Simulation summary

AMSET without the carriers' screening of phonons (r2SCAN's bands fitted to HSE06's, with spin-orbit coupling) run on Cu₃BO₃ (space group R3̄c, rhombohedral), temperature: 600, bands: hse06, carriers: holes, doping: 19 finished: AMSET-calculated hole mobility μh at 600 K = 6 cm²/Vs, μh (AMSET, 600 K, second-best axis) = 6 cm²/Vs, polar optical phonon (POP) fraction of intrinsic hole scattering at 600 K = 97 %, hole POP scattering rate at 600 K (undoped crystal) = 265.3 per ps, AMSET-calculated mobility at 600 K for a hole concentration of 10¹⁹ cm⁻³ = 5 cm²/Vs, σ (p = 10¹⁹ cm⁻³, 600 K, AMSET) = 8 S/cm